Relaxed structures from a DFT study of SiIN(C(CH3)(NCH(CH3)2))(CH(CH3)2) adsorbed on Ni/Si-terminated NiSi(010) (axes b < a < c)

They can include metastable forms and reference structures, such as a clean host or a free molecule. Learned potentials proposed many of the starting structures, and made any amorphous part.

A slab (C8H17IN2Ni60Si61), relaxed in rev-vdW-DF2 with the first 48 atoms held:
149
Lattice="15.2252 0 0 -4.7476 11.3801 0 0 0 25" pbc="T T F"
Ni 6.304 1.151 6
Ni 13.917 1.151 6
Ni 0.941 2.584 6
Ni 8.554 2.584 6
Si 3.21 2.788 6
Si 10.822 2.788 6
Si -1.292 3.429 6
Si 6.32 3.429 6
Ni 2.184 4.944 6
Ni 9.797 4.944 6
Ni 4.434 6.378 6
Ni 12.046 6.378 6
Si -0.91 6.582 6
Si 6.702 6.582 6
Si 2.2 7.222 6
Si 9.813 7.222 6
Ni -1.936 8.738 6
Ni 5.677 8.738 6
Ni 0.314 10.171 6
Ni 7.926 10.171 6
Si 2.582 10.375 6
Si 10.195 10.375 6
Si -1.92 11.015 6
Si 5.693 11.015 6
Si 4.785 0.365 7.682
Si 12.397 0.365 7.682
Si 0.283 1.005 7.682
Si 7.895 1.005 7.682
Ni 2.552 1.209 7.682
Ni 10.164 1.209 7.682
Ni 4.801 2.643 7.682
Ni 12.414 2.643 7.682
Si 0.665 4.158 7.682
Si 8.277 4.158 7.682
Si 3.775 4.798 7.682
Si 11.388 4.798 7.682
Ni -1.569 5.003 7.682
Ni 6.044 5.003 7.682
Ni 0.681 6.436 7.682
Ni 8.294 6.436 7.682
Si 4.157 7.952 7.682
Si 11.77 7.952 7.682
Si -0.345 8.592 7.682
Si 7.268 8.592 7.682
Ni 1.924 8.796 7.682
Ni 9.537 8.796 7.682
Ni -3.439 10.229 7.682
Ni 4.174 10.229 7.682
Si 10.719 2.897 9.23
Si -1.189 3.335 9.229
Si -1.042 6.681 9.225
Si 2.307 7.117 9.22
Si 2.478 10.469 9.22
Si 5.814 10.91 9.218
Ni 13.973 1.073 9.37
Ni 6.233 1.185 9.384
Ni 0.994 2.512 9.402
Ni 8.48 2.622 9.381
Si 3.268 2.705 9.435
Si 6.268 3.454 9.392
Ni 2.232 4.852 9.392
Ni 9.718 4.983 9.391
Ni 4.479 6.314 9.36
Ni 11.937 6.416 9.402
Si 6.76 6.518 9.41
Si 9.726 7.265 9.427
Ni 5.739 8.65 9.389
Ni -2.016 8.797 9.376
Ni 7.989 10.105 9.383
Ni 0.226 10.217 9.363
Si 10.258 10.306 9.43
Si -1.998 11.095 9.462
Ni 10.198 1.186 10.684
Ni 12.398 2.662 10.7
Ni -1.589 4.985 10.715
Ni 0.652 6.461 10.677
Ni 1.934 8.789 10.682
Ni 4.176 10.237 10.693
Si 12.351 0.402 10.944
Si 7.952 0.92 10.918
Si 0.573 4.202 10.923
Si 4.08 7.986 10.915
Si -0.313 8.537 10.93
Si 11.362 4.716 11.024
Ni 6.057 4.964 11.117
Si 4.858 0.346 11.172
Si 0.279 1.076 11.196
Ni 4.777 2.653 11.214
Si 8.363 4.127 11.21
Si 3.778 4.816 11.157
Ni 8.23 6.429 11.233
Si 11.857 7.96 11.179
Si 7.247 8.625 11.192
Ni 9.547 8.74 11.242
Ni -3.493 10.255 11.249
Ni 2.607 1.177 11.347
Ni 8.817 2.252 12.53
Ni 1.91 5.181 12.468
Ni 12.292 6.131 12.544
Ni 5.378 8.932 12.533
Ni 0.591 9.891 12.542
Ni 6.52 0.888 12.606
Ni 13.631 1.403 12.557
Si 11.138 2.588 12.624
Ni 0.744 2.775 12.605
Si -1.394 3.724 12.646
Si -0.6 6.419 12.629
Ni 4.129 6.54 12.577
Si 10.099 6.899 12.601
Si 1.99 7.522 12.618
Ni -1.722 8.472 12.64
Si 2.911 10.227 12.649
Ni 7.656 10.329 12.611
Si 5.511 11.281 12.622
Si 6.587 3.153 12.667
Si 6.385 6.781 12.707
Si 9.876 10.629 12.675
Si -1.63 10.698 12.674
Si 3.004 3.086 12.819
Ni 9.963 4.644 12.817
H 4.732 1.276 14.192
Si 6.511 4.956 14.188
N 3.955 3.196 14.392
C 4.42 1.921 15.042
H 2.362 1.179 15.093
H 1.802 4.318 15.139
C 3.934 4.364 15.125
H 5.518 7.799 15.333
I 8.856 4.705 15.403
N 5.076 5.014 15.411
H 6.49 2.49 15.506
H 2.455 5.923 15.57
C 2.612 4.839 15.665
C 3.235 1.262 15.757
C 5.608 2.044 15.986
H 3.511 0.248 16.088
H 6.963 7.066 16.091
C 5.892 7.277 16.225
H 5.893 1.03 16.305
C 5.081 6.021 16.527
H 2.943 1.845 16.646
H 2.545 4.57 16.737
H 4.041 6.341 16.672
H 5.361 2.621 16.888
H 5.795 7.959 17.083
H 6.585 4.957 17.695
C 5.557 5.331 17.809
H 4.906 4.487 18.077
H 5.542 6.051 18.639

A slab (C8H17IN2Ni60Si61), relaxed in rev-vdW-DF2 with the first 48 atoms held:
149
Lattice="15.2252 0 0 -4.7476 11.3801 0 0 0 25" pbc="T T F"
Ni 6.304 1.151 6
Ni 13.917 1.151 6
Ni 0.941 2.584 6
Ni 8.554 2.584 6
Si 3.21 2.788 6
Si 10.822 2.788 6
Si -1.292 3.429 6
Si 6.32 3.429 6
Ni 2.184 4.944 6
Ni 9.797 4.944 6
Ni 4.434 6.378 6
Ni 12.046 6.378 6
Si -0.91 6.582 6
Si 6.702 6.582 6
Si 2.2 7.222 6
Si 9.813 7.222 6
Ni -1.936 8.738 6
Ni 5.677 8.738 6
Ni 0.314 10.171 6
Ni 7.926 10.171 6
Si 2.582 10.375 6
Si 10.195 10.375 6
Si -1.92 11.015 6
Si 5.693 11.015 6
Si 4.785 0.365 7.682
Si 12.397 0.365 7.682
Si 0.283 1.005 7.682
Si 7.895 1.005 7.682
Ni 2.552 1.209 7.682
Ni 10.164 1.209 7.682
Ni 4.801 2.643 7.682
Ni 12.414 2.643 7.682
Si 0.665 4.158 7.682
Si 8.277 4.158 7.682
Si 3.775 4.798 7.682
Si 11.388 4.798 7.682
Ni -1.569 5.003 7.682
Ni 6.044 5.003 7.682
Ni 0.681 6.436 7.682
Ni 8.294 6.436 7.682
Si 4.157 7.952 7.682
Si 11.77 7.952 7.682
Si -0.345 8.592 7.682
Si 7.268 8.592 7.682
Ni 1.924 8.796 7.682
Ni 9.537 8.796 7.682
Ni -3.439 10.229 7.682
Ni 4.174 10.229 7.682
Ni 6.279 1.159 9.33
Si 10.771 2.817 9.311
Si -1.266 3.392 9.31
Ni 12.012 6.393 9.348
Si -0.948 6.623 9.314
Si 2.226 7.191 9.326
Ni 5.692 8.705 9.335
Si 2.515 10.406 9.286
Si 5.761 10.988 9.293
Ni 13.929 1.123 9.364
Ni 0.951 2.558 9.368
Ni 8.512 2.589 9.398
Si 3.212 2.761 9.364
Si 6.316 3.443 9.362
Ni 2.2 4.908 9.393
Ni 9.766 4.959 9.352
Ni 4.439 6.338 9.368
Si 6.705 6.558 9.372
Si 9.781 7.235 9.372
Ni -1.96 8.755 9.398
Ni 7.951 10.147 9.367
Ni 0.271 10.182 9.39
Si 10.227 10.355 9.399
Si -1.961 11.029 9.394
Ni 4.186 10.221 10.805
Ni 10.162 1.186 10.938
Ni 12.386 2.662 10.919
Ni -1.581 5.005 10.907
Ni 0.669 6.455 10.936
Si 12.357 0.388 11.004
Si 7.87 0.94 11.027
Ni 4.821 2.638 11.017
Si 0.601 4.183 10.997
Si 11.388 4.791 11.004
Si 4.144 7.956 10.989
Si -0.3 8.584 11.046
Ni 1.943 8.803 10.975
Si 4.837 0.392 11.085
Si 0.295 1.032 11.088
Ni 2.588 1.184 11.129
Si 8.286 4.185 11.082
Si 3.804 4.757 11.105
Ni 6.065 4.969 11.107
Ni 8.257 6.463 11.092
Si 11.748 7.955 11.07
Si 7.24 8.615 11.082
Ni 9.528 8.772 11.101
Ni -3.476 10.259 11.186
Ni 13.807 1.218 12.54
Ni 8.603 2.487 12.511
Ni 2.085 4.962 12.513
Ni -1.902 8.624 12.542
Ni 0.824 2.647 12.582
Si 10.864 2.817 12.64
Ni 9.825 4.867 12.595
Ni 12.08 6.3 12.563
Ni 4.354 6.396 12.573
Si 2.232 7.23 12.649
Ni 5.533 8.797 12.578
Ni 0.437 10.175 12.644
Ni 7.778 10.214 12.589
Si 2.837 10.279 12.648
Si 3.096 2.87 12.699
Si 6.47 3.313 12.706
Si -1.319 3.513 12.661
Si -0.875 6.555 12.665
Si 6.574 6.716 12.674
Si 9.925 7.123 12.702
Si 10.001 10.498 12.671
Si -1.798 10.895 12.712
Si 5.631 11.074 12.676
Ni 6.413 0.952 12.752
N 3.317 0.088 14.336
Si 4.861 2.677 14.267
C -0.019 11.176 14.448
H 0.765 1.109 14.568
N 5.533 1.016 14.715
H 8.236 1.932 14.757
H -0.234 9.075 14.858
H -3.655 9.993 15.199
H 1.894 2.322 15.264
H 1.381 9.677 15.276
C 0.315 9.934 15.276
C 1.442 1.331 15.415
C 2.494 0.236 15.566
H 2.351 11.326 15.604
C 7.678 1.983 15.707
C 6.598 0.909 15.792
H 7.273 3 15.821
C -2.927 10.297 15.97
H -2.208 9.477 16.094
H 0.815 1.384 16.318
I 4.25 4.148 16.267
H -0.01 10.041 16.324
H 3.193 0.548 16.362
H 8.395 1.815 16.524
H -3.475 10.425 16.915
C 6.012 0.913 17.212
H 5.125 0.281 17.322
H 5.739 1.932 17.516
H 6.777 0.54 17.909

A slab (C8H17IN2Ni60Si61), relaxed in rev-vdW-DF2 with the first 48 atoms held:
149
Lattice="15.2252 0 0 -4.7476 11.3801 0 0 0 25" pbc="T T F"
Ni 6.304 1.151 6
Ni 13.917 1.151 6
Ni 0.941 2.584 6
Ni 8.554 2.584 6
Si 3.21 2.788 6
Si 10.822 2.788 6
Si -1.292 3.429 6
Si 6.32 3.429 6
Ni 2.184 4.944 6
Ni 9.797 4.944 6
Ni 4.434 6.378 6
Ni 12.046 6.378 6
Si -0.91 6.582 6
Si 6.702 6.582 6
Si 2.2 7.222 6
Si 9.813 7.222 6
Ni -1.936 8.738 6
Ni 5.677 8.738 6
Ni 0.314 10.171 6
Ni 7.926 10.171 6
Si 2.582 10.375 6
Si 10.195 10.375 6
Si -1.92 11.015 6
Si 5.693 11.015 6
Si 4.785 0.365 7.682
Si 12.397 0.365 7.682
Si 0.283 1.005 7.682
Si 7.895 1.005 7.682
Ni 2.552 1.209 7.682
Ni 10.164 1.209 7.682
Ni 4.801 2.643 7.682
Ni 12.414 2.643 7.682
Si 0.665 4.158 7.682
Si 8.277 4.158 7.682
Si 3.775 4.798 7.682
Si 11.388 4.798 7.682
Ni -1.569 5.003 7.682
Ni 6.044 5.003 7.682
Ni 0.681 6.436 7.682
Ni 8.294 6.436 7.682
Si 4.157 7.952 7.682
Si 11.77 7.952 7.682
Si -0.345 8.592 7.682
Si 7.268 8.592 7.682
Ni 1.924 8.796 7.682
Ni 9.537 8.796 7.682
Ni -3.439 10.229 7.682
Ni 4.174 10.229 7.682
Si 3.095 2.906 9.214
Si 6.44 3.325 9.223
Si 6.581 6.672 9.24
Si 9.907 7.121 9.223
Si 10.071 10.485 9.206
Si -1.79 10.901 9.201
Ni 6.359 1.049 9.387
Ni 13.847 1.212 9.387
Ni 8.616 2.518 9.374
Ni 0.855 2.654 9.426
Si 10.891 2.719 9.43
Si -1.343 3.505 9.437
Ni 9.851 4.862 9.379
Ni 2.113 4.981 9.372
Ni 12.083 6.308 9.379
Ni 4.328 6.407 9.423
Si -0.886 6.523 9.391
Si 2.133 7.263 9.405
Ni -1.902 8.656 9.367
Ni 5.598 8.78 9.379
Ni 0.367 10.091 9.376
Ni 7.835 10.217 9.364
Si 2.637 10.296 9.419
Si 5.613 11.063 9.428
Ni 2.585 1.183 10.648
Ni 4.792 2.622 10.644
Ni -3.458 10.247 10.644
Ni 6.037 4.968 10.714
Ni 8.275 6.453 10.71
Ni 9.541 8.793 10.679
Si 0.342 0.929 10.921
Si 8.218 4.195 10.937
Si 11.683 7.989 10.921
Si 7.298 8.538 10.936
Si 4.713 0.33 10.989
Si 3.754 4.672 11.038
Ni 0.611 6.506 11.104
Si 12.467 0.343 11.18
Si 7.894 1.09 11.169
Ni 10.195 1.153 11.243
Ni 12.393 2.661 11.231
Si 11.415 4.881 11.185
Si 4.168 7.942 11.189
Si -0.409 8.695 11.207
Ni 1.917 8.733 11.204
Ni 4.11 10.234 11.24
Ni -1.503 4.971 11.27
Si 1.012 4.278 11.354
Ni 5.997 1.403 12.536
Ni 1.27 2.263 12.529
Si -0.901 3.113 12.508
Ni 9.548 5.17 12.523
Ni 4.658 6.148 12.5
Ni -2.322 9.004 12.539
Ni 8.198 9.89 12.547
Ni 14.142 0.88 12.608
Si 3.621 2.445 12.595
Ni 8.35 2.745 12.613
Si 6.253 3.712 12.615
Si 6.968 6.444 12.618
Ni 11.759 6.59 12.638
Si 9.607 7.521 12.627
Ni 5.846 8.496 12.605
Si 10.527 10.189 12.623
Si 2.218 10.639 12.566
Si -2.161 11.317 12.605
Si 10.564 3.042 12.669
Si -1.218 6.869 12.701
Si 2.422 6.859 12.708
Si 5.975 10.725 12.675
Ni -0.012 10.337 12.808
Ni 2.626 4.514 13.04
Si 0.609 6.934 14.176
H 4.593 4.165 14.656
H -1.406 5.089 14.848
N 2.662 4.687 15.077
N 0.538 5.595 15.307
I 0.323 9.343 15.336
H -0.12 3.009 15.47
C 4.015 4.311 15.584
H 3.486 2.205 15.671
C -0.789 5.065 15.767
H 4.643 6.381 15.795
C 1.729 5.115 15.872
H 13.506 3.177 16.227
C -0.704 3.598 16.193
C 4.017 2.95 16.283
H 5.831 5.18 16.336
C 4.757 5.424 16.328
H 5.057 2.608 16.398
H -1.598 6.98 16.424
C -1.505 5.947 16.79
H 12.705 5.557 16.959
H -0.26 3.466 17.191
H 3.555 2.967 17.28
C 1.847 5.255 17.367
H 4.439 5.558 17.369
H 2.145 6.294 17.59
H 2.575 4.578 17.817
H 0.876 5.101 17.845
H -0.988 5.974 17.761
